{"formula": "hexagonal La2O3", "sg": "P-3m1", "case": "F on O's site, charge 0, spin 1/2, on the O site with 6 La at a mean 2.73 Å, about C3v symmetry, nucleus: La with 7 O at 2.37 to 2.86 Å, with the most spin, mean of 3 alike", "xc": "DD-PBE0 on HSE06 geometries", "remark": "hardly checked against measurements for such a metal; this charge is never the stable one; the defect's images may have set the spin's place; the orbital term is left out, and may be large; the isotropic part lacks core polarization", "isotropic part of the ¹³⁹La hyperfine tensor [MHz]": -5.12, "b(¹³⁹La) (A∥ = a_iso + 2b) [MHz]": 5.60}